First-principles data

## RhMnCaP2 (100) (I-4m2), t_film = 5.9 Å
DFT (PBEsol) results
remark: doubtful
magnetic moment: 0.21 μ_B/atom

## GaNi14Ta (P4/mmm), neutral V(Ni) center (site 2 of 5), 32-atom supercell, referenced to the pure elements
r2SCAN+rVV10 results
defect formation enthalpy ΔHf: 1.23 eV

## tau-MnAl (P4/mmm), W substituting for Mn, 1 in 16
DFT (r2SCAN) results
N(E) within ~0.4 eV of EF: 0.538 states/eV per atom
degree of spin polarisation around EF: -31.75 %
net μ_spin per cell: 41.95 μB
largest single-site spin moment (m_max): 2.998 μB

## NiLu, (010) thin film, approximately 8 Å thick, with La on the outermost Lu sites
DFT (r2SCAN) results
work function Φ: 2.75 eV

## AlTi5Sb2 (C2/c), neutral V(Al) center, simulation box of 32 atoms
r2SCAN+SOC results
N(E) within ~0.4 eV of EF: 0.958 states/eV per atom

## MgLaZn2In (I-4m2)
PET-MAD-S 1.6 (machine-learned potential) results
lowest zone-center optical phonon frequency (negative if imaginary): 78.18 cm⁻¹

## GaAuZr (F-43m)
r2SCAN+SOC results
hole conductivity effective mass (directional harmonic mean): 0.545 m₀

## In3Ga2As2Sb3 (I-4m2)
hybrid DFT (HSE06) results
remark: doubtful: it includes the strain energy of another functional's geometry
formation energy: -0.26 eV/atom

## VSrNaF6 (P312)
PBEsol+DMFT results
maximum dynamically screened moment of a d shell in the paramagnetic state: 1.964 μB
largest equal-time local magnetic moment of any d shell: 2.078 μB

## CaZnTeO5 (C2/c), neutral Zn-on-Te antisite, 32-atom cell
PBEsol+U results
net μ_spin per cell: 4 μB
largest single-site spin moment (m_max): 0.665 μB

## PbCdK2O4 (P2/m), neutral V(K) center (site 1 of 2), simulation box of 32 atoms
DFT (r2SCAN) results
average nearest-neighbor outward relaxation at the defect site: 0.075 angstrom
largest host-atom relaxation distance: 0.161 angstrom

## AlCr, (110) thin film, approximately 11 Å thick, with In on the outermost Al sites
DFT (r2SCAN) results
remark: doubtful
work function Φ: 4.53 eV

## Al3Pd2Co (P4/mmm)
PBEsol+DMFT results
maximum dynamically screened moment of a d shell in the paramagnetic state: 0.327 μB
largest equal-time local magnetic moment of any d shell: 1.352 μB
quasiparticle mass enhancement: 1.470

## Fe3Mn5 (Cmmm), neutral V(Fe) center (next to 4 Fe and 8 Mn), simulation box of 32 atoms
hybrid DFT (HSE06) results
remark: doubtful: the result may owe much to the strain of another method's geometry
net μ_spin per cell: 107.3 μB
largest single-site spin moment (m_max): 3.852 μB

## V8Nb3Zr (P3m1), neutral Nb(V) center (site 1 of 4), 36-atom supercell, referenced to the pure elements
r2SCAN+D3(BJ) results
defect formation enthalpy ΔHf: 0.34 eV

## Heusler AlPd2Ti (110), t_film = 15.3 Å
r2SCAN+SOC results
work function Φ: 4.31 eV

## Al2Cu4Co (I4mm), neutral Cu(Al) center (site 1 of 2), simulation box of 35 atoms
DFT (PBEsol) results
N(E) within ~0.4 eV of EF: 0.615 states/eV per atom
degree of spin polarisation around EF: -46.83 %
net μ_spin per cell: 8.272 μB
largest single-site spin moment (m_max): 1.604 μB

## Al2AgLiS4 (I-4), As(S) center, 1 in every 16 substituted
hybrid DFT (HSE06) results
theoretical maximum bandgap in the neighbourhood of the Fermi energy: 1.830 eV
theoretical energy gap between occupied and unoccupied states: 1.234 eV
net μ_spin per cell: 1 μB
largest single-site spin moment (m_max): 0.356 μB

## B20 AlPt (P213), Mg(Al) center, 12.5% Mg doping
DFT (r2SCAN) results
N(E) within ~0.4 eV of EF: 0.311 states/eV per atom

## Ta5TiIn2 (I4/mmm)
r2SCAN+rVV10+SOC results
N(E) within ~0.4 eV of EF: 0.713 states/eV per atom
Ti3In–Ta3In mixing energy (P4/mmm endmembers as reference): 60.16 meV atom⁻¹

## HfCo6Ga5 (Cmmm), (010) surface, 12.2 Å film
DFT (PBEsol) results
remark: doubtful
N(E) within ~0.2 eV of EF: 0.617 states/eV per atom

## Al2CuSe4 (P-42m), P(Se) center, 1 in every 16 substituted
DFT (r2SCAN) results
N(E) within ~0.4 eV of EF: 0.441 states/eV per atom

## half-Heusler TiPtGe (F-43m), Zr substituting for Pt, 1 in 8
rSCAN results
net μ_spin per cell: 4 μB
largest single-site spin moment (m_max): 0.674 μB

## NiCoIr2, (100) thin film, approximately 7 Å thick, with Ru on the outermost Co sites
DFT (PBEsol) results
work function Φ: 5.35 eV